crystal & space group & system & theory & remark & result \\
\hline
VBSbO & P4/nmm & on the lattice of VBAsO & DFT-r2SCAN & - & magnetic moment 0.6 μ_B/atom \\
cobalt rhodium bismuth phosphide (CoRh3Bi4P4) & P1 & -3% (100) biaxial strain & DFT-r2SCAN & - & elastic strain energy 30.00 meV/atom; avg. in-plane stress (+ = tension) -8.605 GPa \\
ordered Zn0.5Cd0.5SiAs2 & I-4 & - & M11-L & - & m_h* (harmonic average over directions) 0.251 mₑ \\
HfTi3O8 & C2/m & - & DFT-PBEsol & - & m_h* (harmonic average over directions) 2.600 mₑ \\
zirconium titanium cobalt silicide (Zr2TiCo2Si3) & Cmc21 & (001) in-plane biaxial strain of +2%, no out-of-plane cell relaxation & BEEF-vdW & - & D(E) averaged from about 0.4 eV below to about 0.4 eV above E_F 0.823 states/eV per atom \\
intermetallic Au4Cu3 & I4/mmm & - & DFT-r2SCAN & - & volume per atom 15 A^3/atom \\
intermetallic Mg2PtPd3 & Cmmm & - & DFT-PBEsol & without LO-TO splitting & maximum zone-center phonon frequency (no LO-TO splitting) 297 cm^-1 \\
intermetallic Hf4Zr2CoBi2 & Amm2 & - & MACE-MPA-0 (machine-learned potential) & - & Hill shear modulus 51.61 GPa; isotropic Young's modulus in the Voigt–Reuss–Hill (VRH) scheme 134.4 GPa; Poisson's ratio (Voigt–Reuss–Hill average) 0.302; polycrystalline longitudinal sound velocity 3.947 km/s; polycrystalline transverse sound velocity 2.101 km/s; θ_D from elastic constants 250.7 K \\